Computed values

Na₂PdSe₂ (sodium palladium selenide) in Cmc2₁, orthorhombic
functional: DFT-r2SCAN
hole mass (along c): 1.2 m_e
hole mass (along a): 1.7 m_e
hole mass (along b): 1.9 m_e

Ag₂Mg(CO₃)₂ in C2/m, monoclinic
functional: DFT-r2SCAN
hole mass (along b): 1.3 m_e
hole mass (at 5° from a): 2.9 m_e
hole mass (at 5° from the normal to the ab plane): 14 m_e

CsLiGd₂S₄ (cesium lithium gadolinium sulfide) in Cmcm, orthorhombic
functional: r2SCAN+rVV10
hole mass (along c): 0.93 m_e
hole mass (along a): 2.0 m_e
hole mass (along b): 4.0 m_e

YHCl₂ in P6₃/mmc, hexagonal
functional: r2SCAN+rVV10
hole mass (in the ab plane): 2.1 m_e
hole mass (along c): 1.2 m_e

Na₂UZrN₄ (sodium uranium zirconium nitride) in P2/m, monoclinic
functional: DFT-r2SCAN
hole mass (at 5° from a): 0.74 m_e
hole mass (along b): 0.91 m_e
hole mass (at 5° from the normal to the ab plane): 3.5 m_e

C₁₀H₈Cl₂N₂S₂Si in P1̄, triclinic
functional: r2SCAN+rVV10
hole mass (at 2° from a): 1.2 m_e
hole mass (at 22° from [01−1]): 13 m_e
hole mass (at 15° from [011]): 37 m_e

gallium niobate (GaNbO₄) in I4₁md, tetragonal
functional: DFT-r2SCAN
hole mass (in the ab plane): 1.8 m_e
hole mass (along c): 2.2 m_e

BiMgIO₆ in P312, trigonal
functional: DFT-r2SCAN
hole mass (in the ab plane): 0.83 m_e
hole mass (along c): 0.56 m_e

CaW₂O₆ (calcium tungsten oxide) in C2/m, monoclinic
functional: r2SCAN+U
hole mass (at 41° from c): 2.9 m_e
hole mass (along b): 6.0 m_e
hole mass (at 41° from the normal to the bc plane): 14 m_e

Cs₂Sm₂ZrS₆ (cesium samarium zirconium sulfide) in C2/m, monoclinic
functional: r2SCAN+rVV10
hole mass (along b): 0.62 m_e
hole mass (along a): 0.65 m_e
hole mass (normal to the ab plane): 27 m_e

zirconium(IV) chloride (ZrCl₄) in P2/c, monoclinic
functional: r2SCAN+rVV10
hole mass (along b): 1.8 m_e
hole mass (at 32° from the normal to the bc plane): 1.9 m_e
hole mass (at 32° from c): 40 m_e

C₁₂H₁₄O₆ in P2₁/c, monoclinic
functional: r2SCAN+rVV10
hole mass (at 3° from a): 22 m_e

CsNaSb in I4/mmm
functional: r2SCAN+rVV10
hole mass (in the ab plane): 0.66 m_e
hole mass (along c): 1.3 m_e

MnInCrO₄ (manganese indium chromium oxide) in Imma, orthorhombic
functional: r2SCAN+U
hole mass (along a): 5.9 m_e
hole mass (along c): 9.0 m_e
hole mass (along b): 11 m_e

Cs4Sb2O5 in Cm
functional: r2SCAN+rVV10
hole mass (at 11° from a): 2.0 m_e
hole mass (along b): 3.8 m_e
hole mass (at 11° from the normal to the ab plane): 4.4 m_e

NaGaNb(PO₄)₃ in R3c, rhombohedral
functional: DFT-r2SCAN
hole mass (in the ab plane): 1.7 m_e
hole mass (along c): 5.9 m_e

Sr₃P₆O₆N₈ in P3̄, trigonal
functional: DFT-r2SCAN
hole mass (in the ab plane): 0.98 m_e

Cd₃Zn₂TeSe₄ in Imm2, orthorhombic
functional: r2SCAN+rVV10
hole mass (along a): 0.19 m_e
hole mass (along c): 1.5 m_e
hole mass (along b): 46 m_e

Tl₂MnTi₂Se₆ (thallium manganese titanium selenide) in C2/m, monoclinic
functional: r2SCAN+rVV10
hole mass (along [101]): 0.32 m_e
hole mass (along b): 0.47 m_e
hole mass (at 12° from [10−1]): 0.80 m_e

NH₄SbCl₆ in C2/c, monoclinic
functional: r2SCAN+rVV10
hole mass (at 7° from [101]): 5.2 m_e
hole mass (at 7° from [10−1]): 6.8 m_e
hole mass (along b): 9.5 m_e

TbYO₂(O₂) in Cm, monoclinic
functional: DFT-r2SCAN
hole mass (along b): 1.0 m_e
hole mass (at 4° from the normal to the bc plane): 1.5 m_e
hole mass (at 4° from c): 3.4 m_e

BaB₂Se₆ in Cmce, orthorhombic
functional: DFT-r2SCAN
hole mass (along c): 0.51 m_e
hole mass (along a): 0.86 m_e
hole mass (along b): 1.4 m_e

molysite (FeCl3) in R-3
functional: r2SCAN+U+rVV10
hole mass (in the ab plane): 3.7 m_e

CsAg₂TiCl₈ (cesium silver titanium chloride) in P1̄, triclinic
functional: r2SCAN+rVV10
hole mass (at 6° from [10−1]): 0.93 m_e
hole mass (at 7° from b): 3.3 m_e